monoclinic SrAgNpTe₃ in P2₁/m
functional: r²SCAN+rVV10
electric field gradient Vzz at Ag: 2.08 ×10²¹ V/m²
asymmetry parameter of the electric field gradient at Ag: 0.28
electric field gradient Vzz at Sr: -2.12 ×10²¹ V/m²
asymmetry parameter of the electric field gradient at Sr: 0.38
Sr quadrupolar coupling constant CQ (absolute value): 15.7 MHz
highest NQR transition frequency for Sr: 2.58 MHz

YAu2ZnAl2 in P-3m1
functional: r2SCAN meta-GGA
electric field gradient Vzz at Y: -1.81 ×10²¹ V/m²
asymmetry parameter of the electric field gradient at Y: 0.00
electric field gradient Vzz at Zn: -0.73 ×10²¹ V/m²
asymmetry parameter of the electric field gradient at Zn: 0.00
Zn quadrupolar coupling constant CQ (absolute value): 2.15 MHz
highest NQR transition frequency for Zn: 0.645 MHz

orthorhombic Sr₂CuTeS₅ in Cmc2₁
functional: r2SCAN meta-GGA
electric field gradient Vzz at Cu: 3.50 ×10²¹ V/m²
asymmetry parameter of the electric field gradient at Cu: 0.40
Cu quadrupolar coupling constant CQ (absolute value): 18.6 MHz
highest NQR transition frequency for Cu: 9.55 MHz
electric field gradient Vzz at Te: -12.6 ×10²¹ V/m²
asymmetry parameter of the electric field gradient at Te: 0.63

monoclinic Cu₄AuZn in P2₁/m
functional: r2SCAN meta-GGA
electric field gradient Vzz at Zn: -0.50 ×10²¹ V/m²
asymmetry parameter of the electric field gradient at Zn: 0.35
Zn quadrupolar coupling constant CQ (absolute value): 1.49 MHz
highest NQR transition frequency for Zn: 0.437 MHz

NiRhGaAl in Pmmm
functional: r2SCAN meta-GGA
electric field gradient Vzz at Ni: 0.95 ×10²¹ V/m²
asymmetry parameter of the electric field gradient at Ni: 0.85
Ni quadrupolar coupling constant CQ (absolute value): 3.71 MHz
highest NQR transition frequency for Ni: 2.07 MHz
electric field gradient Vzz at Rh: 3.78 ×10²¹ V/m²
asymmetry parameter of the electric field gradient at Rh: 0.02

trigonal Pb₃Mg₃(TeO₆)(PO₄)₂ in P321
functional: r2SCAN meta-GGA
electric field gradient Vzz at P: -1.40 ×10²¹ V/m²
asymmetry parameter of the electric field gradient at P: 0.00
electric field gradient Vzz at Te: -0.28 ×10²¹ V/m²
asymmetry parameter of the electric field gradient at Te: 0.00

tetragonal Nb₂RhSi₂ in P4/mbm
functional: r2SCAN meta-GGA
electric field gradient Vzz at Nb: -4.17 ×10²¹ V/m²
asymmetry parameter of the electric field gradient at Nb: 0.25
Nb quadrupolar coupling constant CQ (absolute value): 32.3 MHz
highest NQR transition frequency for Nb: 5.35 MHz
electric field gradient Vzz at Rh: -5.93 ×10²¹ V/m²
asymmetry parameter of the electric field gradient at Rh: 0.00

tetragonal La₂MgHf in P4/mmm
functional: r2SCAN meta-GGA
electric field gradient Vzz at La: -13.2 ×10²¹ V/m²
asymmetry parameter of the electric field gradient at La: 0.00
La quadrupolar coupling constant CQ (absolute value): 65.7 MHz
highest NQR transition frequency for La: 14.1 MHz
electric field gradient Vzz at Mg: -0.19 ×10²¹ V/m²
asymmetry parameter of the electric field gradient at Mg: 0.00

tetragonal LaFe₂Si₂ in I4/mmm
functional: r2SCAN meta-GGA
electric field gradient Vzz at La: -7.00 ×10²¹ V/m²
asymmetry parameter of the electric field gradient at La: 0.04
La quadrupolar coupling constant CQ (absolute value): 34.9 MHz
highest NQR transition frequency for La: 7.48 MHz
electric field gradient Vzz at Fe: -0.18 ×10²¹ V/m²
asymmetry parameter of the electric field gradient at Fe: 0.88

triclinic C₆H₅NO₇PbS in P1̄
functional: r²SCAN+rVV10
electric field gradient Vzz at N: -2.46 ×10²¹ V/m²
asymmetry parameter of the electric field gradient at N: 0.40
N quadrupolar coupling constant CQ (absolute value): 1.22 MHz
highest NQR transition frequency for N: 1.04 MHz
electric field gradient Vzz at Pb: 13.0 ×10²¹ V/m²
asymmetry parameter of the electric field gradient at Pb: 0.13

tetragonal La₂Rh₄PdGe₃ in P4̄m2
functional: r2SCAN meta-GGA
electric field gradient Vzz at La: 3.85 ×10²¹ V/m²
asymmetry parameter of the electric field gradient at La: 0.75
La quadrupolar coupling constant CQ (absolute value): 19.2 MHz
highest NQR transition frequency for La: 3.86 MHz
electric field gradient Vzz at Pd: -0.65 ×10²¹ V/m²
asymmetry parameter of the electric field gradient at Pd: 0.00

tetragonal HfRh₄Zn₂Al in P4/mmm
functional: r2SCAN meta-GGA
electric field gradient Vzz at Hf: 0.95 ×10²¹ V/m²
asymmetry parameter of the electric field gradient at Hf: 0.00
Hf quadrupolar coupling constant CQ (absolute value): 77.3 MHz
highest NQR transition frequency for Hf: 16.6 MHz
electric field gradient Vzz at Rh: -2.31 ×10²¹ V/m²
asymmetry parameter of the electric field gradient at Rh: 0.21

rhombohedral YAuAl₄Ge₂ in R3̄m
functional: r2SCAN meta-GGA
electric field gradient Vzz at Y: 0.53 ×10²¹ V/m²
asymmetry parameter of the electric field gradient at Y: 0.00
electric field gradient Vzz at Ge: -3.08 ×10²¹ V/m²
asymmetry parameter of the electric field gradient at Ge: 0.00
Ge quadrupolar coupling constant CQ (absolute value): 14.6 MHz
highest NQR transition frequency for Ge: 2.43 MHz

rhombohedral K₂TlInCl₆ in R3
functional: r²SCAN+rVV10
electric field gradient Vzz at Tl: 3.35 ×10²¹ V/m²
asymmetry parameter of the electric field gradient at Tl: 0.00
electric field gradient Vzz at In: 0.36 ×10²¹ V/m²
asymmetry parameter of the electric field gradient at In: 0.00
In quadrupolar coupling constant CQ (absolute value): 6.80 MHz
highest NQR transition frequency for In: 1.13 MHz

orthorhombic Sc₆Mg₅Sn in Cmmm
functional: r2SCAN meta-GGA
electric field gradient Vzz at Sn: 1.32 ×10²¹ V/m²
asymmetry parameter of the electric field gradient at Sn: 0.26

monoclinic PtV₂S₆ in C2/m
functional: r²SCAN+rVV10
electric field gradient Vzz at V: 2.52 ×10²¹ V/m²
asymmetry parameter of the electric field gradient at V: 0.32
V quadrupolar coupling constant CQ (absolute value): 3.16 MHz
highest NQR transition frequency for V: 0.671 MHz

triclinic Li₂PbNpCl₈ in P1̄
functional: r²SCAN+U
electric field gradient Vzz at Li: 0.084 ×10²¹ V/m²
asymmetry parameter of the electric field gradient at Li: 0.18
Li quadrupolar coupling constant CQ (absolute value): 0.081 MHz
highest NQR transition frequency for Li: 0.041 MHz
electric field gradient Vzz at Pb: -20.2 ×10²¹ V/m²
asymmetry parameter of the electric field gradient at Pb: 0.86

orthorhombic ScHf₂P₃ in Pnma
functional: r2SCAN meta-GGA
electric field gradient Vzz at Sc: -0.44 ×10²¹ V/m²
asymmetry parameter of the electric field gradient at Sc: 0.07
Sc quadrupolar coupling constant CQ (absolute value): 2.32 MHz
highest NQR transition frequency for Sc: 0.498 MHz

tetragonal YZrGa₆ in P4/mmm
functional: r2SCAN meta-GGA
electric field gradient Vzz at Y: 2.54 ×10²¹ V/m²
asymmetry parameter of the electric field gradient at Y: 0.00
electric field gradient Vzz at Zr: -2.73 ×10²¹ V/m²
asymmetry parameter of the electric field gradient at Zr: 0.00
Zr quadrupolar coupling constant CQ (absolute value): 11.6 MHz
highest NQR transition frequency for Zr: 3.48 MHz

orthorhombic SrInGe in Pnma
functional: r2SCAN meta-GGA
electric field gradient Vzz at Sr: 1.39 ×10²¹ V/m²
asymmetry parameter of the electric field gradient at Sr: 0.96
Sr quadrupolar coupling constant CQ (absolute value): 10.3 MHz
highest NQR transition frequency for Sr: 1.57 MHz
electric field gradient Vzz at In: 5.29 ×10²¹ V/m²
asymmetry parameter of the electric field gradient at In: 0.74

rhombohedral YBi₂NiO₆ in R3
functional: r²SCAN+U
electric field gradient Vzz at Y: 4.89 ×10²¹ V/m²
asymmetry parameter of the electric field gradient at Y: 0.00
electric field gradient Vzz at Ni: 0.20 ×10²¹ V/m²
asymmetry parameter of the electric field gradient at Ni: 0.00
Ni quadrupolar coupling constant CQ (absolute value): 0.794 MHz
highest NQR transition frequency for Ni: 0.397 MHz

tetragonal TbBi₂O₄I in P4/mmm
functional: r2SCAN meta-GGA
electric field gradient Vzz at Bi: -20.4 ×10²¹ V/m²
asymmetry parameter of the electric field gradient at Bi: 0.00
Bi quadrupolar coupling constant CQ (absolute value): 208 MHz
highest NQR transition frequency for Bi: 34.6 MHz
electric field gradient Vzz at O: 6.73 ×10²¹ V/m²
asymmetry parameter of the electric field gradient at O: 0.81

C4H6N4O2 in Cmcm
functional: r²SCAN+rVV10
electric field gradient Vzz at O: 11.7 ×10²¹ V/m²
asymmetry parameter of the electric field gradient at O: 0.88
O quadrupolar coupling constant CQ (absolute value): 7.21 MHz
highest NQR transition frequency for O: 1.95 MHz
electric field gradient Vzz at N: -9.10 ×10²¹ V/m²
asymmetry parameter of the electric field gradient at N: 0.29

tetragonal Zr₂Pd₂AlBi in I4̄2d
functional: r2SCAN meta-GGA
electric field gradient Vzz at Zr: -4.52 ×10²¹ V/m²
asymmetry parameter of the electric field gradient at Zr: 0.98
Zr quadrupolar coupling constant CQ (absolute value): 19.2 MHz
highest NQR transition frequency for Zr: 5.11 MHz
electric field gradient Vzz at Al: -0.26 ×10²¹ V/m²
asymmetry parameter of the electric field gradient at Al: 0.00

orthorhombic Rb₂PdMoS₄ in Fddd
functional: r²SCAN+rVV10
electric field gradient Vzz at Rb: -3.49 ×10²¹ V/m²
asymmetry parameter of the electric field gradient at Rb: 0.66
Rb quadrupolar coupling constant CQ (absolute value): 11.3 MHz
highest NQR transition frequency for Rb: 6.04 MHz
electric field gradient Vzz at Mo: -8.65 ×10²¹ V/m²
asymmetry parameter of the electric field gradient at Mo: 0.09

monoclinic Sr₆CoRu₂O₁₂ in C2/m
functional: r²SCAN+U
electric field gradient Vzz at Co: -10.3 ×10²¹ V/m²
asymmetry parameter of the electric field gradient at Co: 0.38
Co quadrupolar coupling constant CQ (absolute value): 105 MHz
highest NQR transition frequency for Co: 22.2 MHz
electric field gradient Vzz at Ru: 1.43 ×10²¹ V/m²
asymmetry parameter of the electric field gradient at Ru: 0.40

orthorhombic BaAu₅Ga₃ in Cmcm
functional: r2SCAN meta-GGA
electric field gradient Vzz at Ba: -1.83 ×10²¹ V/m²
asymmetry parameter of the electric field gradient at Ba: 0.23
Ba quadrupolar coupling constant CQ (absolute value): 10.4 MHz
highest NQR transition frequency for Ba: 5.27 MHz

tetragonal BeGaAlSe₄ in I4̄
functional: r2SCAN meta-GGA
electric field gradient Vzz at Se: -20.3 ×10²¹ V/m²
asymmetry parameter of the electric field gradient at Se: 0.54

rhombohedral GdAlCO in R3̄m
functional: r2SCAN meta-GGA
electric field gradient Vzz at Al: 0.21 ×10²¹ V/m²
asymmetry parameter of the electric field gradient at Al: 0.00
Al quadrupolar coupling constant CQ (absolute value): 0.732 MHz
highest NQR transition frequency for Al: 0.220 MHz
electric field gradient Vzz at C: -0.48 ×10²¹ V/m²
asymmetry parameter of the electric field gradient at C: 0.00

CuMn4S8 in F-43m
functional: r2SCAN meta-GGA
electric field gradient Vzz at Cu: 0.00 ×10²¹ V/m²
electric field gradient Vzz at Mn: -0.31 ×10²¹ V/m²
asymmetry parameter of the electric field gradient at Mn: 0.00
Mn quadrupolar coupling constant CQ (absolute value): 2.46 MHz
highest NQR transition frequency for Mn: 0.737 MHz

monoclinic PdCu₂Ga₈ in C2/m
functional: r2SCAN meta-GGA
electric field gradient Vzz at Pd: 1.23 ×10²¹ V/m²
asymmetry parameter of the electric field gradient at Pd: 0.17
Pd quadrupolar coupling constant CQ (absolute value): 19.6 MHz
highest NQR transition frequency for Pd: 5.85 MHz
electric field gradient Vzz at Cu: 1.01 ×10²¹ V/m²
asymmetry parameter of the electric field gradient at Cu: 0.75

BaRuZn3 in Imma
functional: r2SCAN meta-GGA
electric field gradient Vzz at Ba: -3.18 ×10²¹ V/m²
asymmetry parameter of the electric field gradient at Ba: 0.15
Ba quadrupolar coupling constant CQ (absolute value): 18.1 MHz
highest NQR transition frequency for Ba: 9.11 MHz
electric field gradient Vzz at Ru: 4.03 ×10²¹ V/m²
asymmetry parameter of the electric field gradient at Ru: 0.02